First-principles data

compound & symmetry & system & theory & calculated band gap [eV] & measured \\
\hline
LaCuOS & P-6m2 & (11-20) surface, 6.0 Å film & HSE06 & 2.78 & bulk LaCuOS (ZrCuSiAs type, P4/nmm): band gap = 3.1 eV (direct) \\
CrB-type NiB(100) surface & - & 4.3 Å film & BLYP & 0.00 & bulk NiB (Cmcm): band gap = 0 eV (metallic, no gap) \\
rutile (TiO$_{2}$) & - & (100) facet, 11.5 Å film & PBEsol & 2.09 & bulk TiO2 (rutile, P42/mnm): band gap = 3.03 eV (direct forbidden) \\
zinc-blende BeS & F-43m & (110) surface, 15.5 Å film & r2SCAN & 3.29 & bulk BeS (F-43m): band gap = 5.5 eV \\